DFT results

formula & case & functional & remark & quadrupole interaction constant C_Q of the ⁷¹Ga nucleus [MHz] \\
\hline
amorphous InGaZnO4 (a-InGaZnO4) & Ga atom (bonded to 4 O; 3.64 Å from the defect) at an O vacancy (charge 0; the missing O was bonded to 1 In and 3 Ga; nearest metals Ga at 1.8 Å, Ga at 2.3 Å, Ga at 2.3 Å, In at 2.4 Å and Ga at 3.6 Å) & LAK on r2SCAN geometries & such values missed their lab check; a learned potential made the glass; it may ionize in a larger cell & 19.9 \\